| crystal | system | method | remark | defect formation energy, q = 0 [eV] | defect formation energy, q = -2 [eV] |
|---|---|---|---|---|---|
| oxygen interstitial (O_i) in amorphous Ga-Zn oxide with Ga:Zn = 5:1 | at a site where it rests at charge 0 as a peroxide ion, with O bonded to Ga at 2.00 Å, Zn at 2.32 Å, and O bonded to Ga at 1.89 Å, Ga at 1.93 Å, Fermi level at the conduction band minimum, against ½O2 | DD-PBE0 | a learned potential made the glass; not checked against measurements, and a related check on crystals missed; one site in one model | 1.11 | -3.48 |